Simulation summary

Within r²SCAN+rVV10, the band of the Si-O stretch of OH bonded to Si (mixed with the bend of OH bonded to Si; motion of the slab's own bonds; the lower in wavenumber of 2 such; one mode per cell) at the reacting site after the step O-HfCl3* + H2O2 → O-HfCl2(OOH)* + HCl (earlier: HfCl4 binds at O-H and loses Cl as HCl) on α-cristobalite SiO2(101) with 4.9 single silanols per nm² (1.6 nm² cell) (remark: such values missed their lab check in r2SCAN+rVV10; the product may have lower forms) is found to have a harmonic wavenumber of 907 cm-1.